{"compound": "Zr₃GeO₈", "space_group": "No. 215", "method": "SCAN", "electron effective mass [m_e]": 2.24}
{"compound": "Hf₃Rh₂Al₃", "space_group": "No. 189", "method": "TM", "density of states within about 0.4 eV of the Fermi level [states/eV per atom]": 0.502}
{"compound": "GdRuSi", "space_group": "No. 129", "method": "r2SCAN+SOC", "magnetic moment [μB/atom]": 2.55, "measured": "saturation moment per atom = 2.3 μB (CeFeSi type, 4 K, approximate, field-oriented free powder, magnetometry)"}
{"compound": "TiNbMoCo", "space_group": "F-43m", "method": "SOGGA", "remark": "doubtful", "largest spin moment on one atom [μB]": 0.003}
{"compound": "AuAg₅Zn₆(0 1 0) slab", "space_group": "No. 65", "system": "6.6 Å thick film", "method": "vdW-DF2", "calculated band gap [eV]": 0.00}
{"compound": "BaPd₄B", "space_group": "No. 62", "system": "Au_Pd (11-fold site), 1 of 16 replaced", "method": "GGA-PBEsol", "substitution energy [eV]": 0.08}
{"compound": "AgMn₂AsTe₄", "space_group": "No. 121", "method": "HSE", "remark": "not the ground state", "largest spin moment on one atom [μB]": 4.438}
{"compound": "Ni2AgAl3", "space_group": "P4/mmm", "method": "AM05", "density of states within about 0.4 eV of the Fermi level [states/eV per atom]": 0.322}
{"compound": "Y₂ScAs₂", "space_group": "No. 127", "method": "GGA-PBEsol", "density of states within about 0.4 eV of the Fermi level [states/eV per atom]": 0.744}
{"compound": "RuWO₅", "space_group": "No. 38", "method": "PBEsol+DMFT", "largest lasting moment of a d shell in the paramagnet [μB]": 0.199, "largest instantaneous moment of a d shell [μB]": 1.544}
{"compound": "CsNiF₃", "space_group": "No. 160", "system": "Mn_Ni (site 1 of 2), 1 of 6 replaced", "method": "AM05", "net spin moment of the cell [μB]": 7, "largest spin moment on one atom [μB]": 4.544}
{"compound": "HfPd₃Al₂", "space_group": "No. 164", "system": "Au_Pd (next to 7 Al, 1 Hf and 6 Pd), 1 of 18 replaced", "method": "GGA-PBEsol", "substitution energy [eV]": 0.87}
{"compound": "RbMnO₄(0 0 1) slab", "space_group": "No. 62", "system": "3.8 Å thick film", "method": "r2SCAN+SOC", "ionization potential [eV]": 7.63}
{"compound": "Sn₃Ge₅Si₄", "space_group": "No. 8", "system": "In_Sn (next to 3 Ge and 1 Sn), 1 of 9 replaced", "method": "GGA-PBEsol", "remark": "doubtful", "substitution energy [eV]": 0.38}
{"compound": "PdCoNiRhO6", "space_group": "R3", "method": "PET-OMat-S (machine-learned potential)", "elastic Debye temperature [K]": 548.2}
{"compound": "K2MnH6", "space_group": "Fm-3m", "system": "(110) surface, 8.6 Å film", "method": "GGA-PBEsol", "calculated band gap [eV]": 1.55}